DFT results

Sb$_{4}$Sc$_{5}$Se (Immm), neutral Se-on-Sb antisite (SeSb) (site 2 of 2), 30-atom cell, from the pure elements; PET-OMat-S (machine-learned potential); E$_{form}$ -1.2 eV
ordered MgS$_{0.5}$Te$_{0.5}$ (R3m), neutral interstitial Cu ($\mathrm{Cu_{i}}$), 64-atom cell, from the pure elements; SCAN (remark: doubtful: it includes the strain energy of another functional's geometry); E$_{form}$ 2.3 eV
ordered Ge$_{0.875}$Si$_{0.125}$ (Pm), neutral Si-site vacancy (VSi) (site 1 of 2), 32-atom cell, Si-rich; HSE (remark: doubtful: it includes the strain energy of another functional's geometry); E$_{form}$ 3.0 eV
C$_{5}$OZr$_{6}$ (C2/m), neutral Zr-site vacancy (VZr) (site 1 of 2), 36-atom cell, from the pure elements; TM (remark: doubtful: it includes the strain energy of another functional's geometry); E$_{form}$ 7.5 eV
HgIn$_{2}$S$_{4}$ thiospinel, neutral S-on-Hg antisite (SHg), 28-atom cell, from the pure elements; LDA (remark: doubtful: it includes the strain energy of another functional's geometry); E$_{form}$ 1.7 eV
CuGaMn$_{4}$Se$_{8}$ (I$\bar{4}$m2), neutral interstitial N ($\mathrm{N_{i}}$), 28-atom cell, from the pure elements; HSE (remark: doubtful: it includes the strain energy of another functional's geometry); E$_{form}$ 3.5 eV
CoPtNi3Al3 (Pm), neutral C interstitial, 24-atom cell, from the pure elements; HSE (remark: doubtful: it includes the strain energy of another functional's geometry); E$_{form}$ 1.5 eV
In$_{4}$Mg$_{7}$Sn (P$\bar{3}$m1), neutral Mg-site vacancy (VMg) (site 4 of 4), 48-atom cell, from the pure elements; r²SCAN (remark: doubtful); E$_{form}$ 0.9 eV